First-principles data

compound; space group; system; theory; remark; result
ordered PbSnSe1.5Te0.5; No. 47; neutral V_Te, simulation box of 32 atoms; r²SCAN; -; "mean radial displacement of the defect's first coordination shell (positive outward) -0.132 angstrom; greatest distance moved by any host atom 0.236 angstrom"
Al2PAs; P4/mmm; -; GGA-PBEsol; -; "C33 194.3 GPa; C44 34.44 GPa; Poisson's ratio (Hill) 0.295; polycrystalline longitudinal sound velocity 6.431 km/s; polycrystalline transverse sound velocity 3.466 km/s; Debye temperature ΘD from the average sound velocity 447.7 K"
FLuO3Se; No. 11; (010) face, slab thickness = 10.3 Å; r²SCAN; -; ionisation energy 6.99 eV
ordered In0.4Al0.6P; No. 160; (11-20) face, slab thickness = 8.0 Å; HSEsol; -; ionisation energy 6.00 eV
InGaLu2O6; C2/m; -; HSE; -; formation enthalpy -2.68 eV per atom
ordered PbS0.8Se0.2; No. 87; (100) face, slab thickness = 9.4 Å; SCAN+rVV10; -; conduction band minimum below the vacuum level 3.49 eV
ordered Cs0.5K0.5NaTe; No. 164; (10-10) face, slab thickness = 13.9 Å; AM05; doubtful: it includes the strain energy of another functional's geometry; surface energy per unit area 0.47 J m-2
Al6AsGaP6; No. 160; neutral V_P (site 2 of 6), 42-atom simulation cell, with respect to the elemental phases; PET-OMat-S (machine-learned potential); -; formation energy E_f 3.31 eV
Ca3CrN3; No. 63; (001) face, slab thickness = 12.5 Å; DFT-LDA; -; "near-Fermi-level density of states (DOS, window half-width ≈ 0.2 eV) 0.351 states/eV per atom; DOS spin polarization near EF 31.98 %; largest local magnetic moment (spin contribution) 0.750 Bohr magnetons"
ordered Si0.5Sn0.5; No. 69; (001) face, H-passivated thin film, t = 5.5 Å; rev-vdW-DF2; -; conduction band minimum below the vacuum level 4.15 eV
Co4Ge6Mn; No. 121; (001) face, slab thickness = 12.8 Å; GGA-PBEsol; -; surface energy per unit area 1.67 J m-2
CaCo2Sn2; No. 139; (100) face, slab thickness = 6.3 Å; r²SCAN; -; magnetization M 0.71 μB per atom
Cu2Pt3W; No. 123; (101) face, slab thickness = 5.4 Å; GGA-PBEsol; -; workfunction 5.32 eV
ordered Ge0.4Si0.6; No. 119; Sn_Si (site 2 of 3), 1 of 18 replaced; HSE; -; "calculated maximum gap around the Fermi energy 0.992 eV; calculated HOMO-LUMO gap 0.992 eV"
Ag5Mg4Sn; No. 123; (110) face, slab thickness = 9.6 Å; MVS; -; workfunction 4.08 eV
Co7Pd; No. 187; neutral V_Co (site 3 of 3), supercell of 24 atoms, under cobalt-rich conditions; PET-OMat-S (machine-learned potential); -; formation energy E_f 1.65 eV
NOSb; No. 9; -; GGA-PBEsol; -; electron effective mass 0.47 m_0
ordered Ti3Te0.5Se0.5; No. 200; -; LDA+SOC; doubtful: it includes the strain energy of another functional's geometry; mixing energy relative to Ti3Te and Ti3Se in the Pm-3n structure 17.48 meV atom⁻¹
Pd4Sb4Zr3; No. 1; neutral V_Zr (8-fold site), 33-atom simulation cell, with respect to the elemental phases; r²SCAN; -; formation energy E_f 2.42 eV
AsBaIn; No. 62; P_As, dopant: P, 25%; DFT-LDA; -; near-Fermi-level density of states (DOS, window half-width ≈ 0.4 eV) 0.240 states/eV per atom
chalcopyrite cadmium germanium diphosphide; No. 122; Bi_P, 1 of 16 replaced; vdW-DF; doubtful: it includes the strain energy of another functional's geometry; substitution energy E_sub 1.07 eV
Ti2Ru; Cmcm; (010) surface, 6.6 Å film; r²SCAN; -; surface energy per unit area 2.56 J m-2
CNaNpO5; No. 31; -; HSE; doubtful; calculated maximum gap around the Fermi energy 3.952 eV
Au2CaIn; No. 194; (10-10) face, slab thickness = 12.2 Å; r2SCAN+SOC; doubtful: it includes the strain energy of another functional's geometry; surface energy per unit area 1.07 J m-2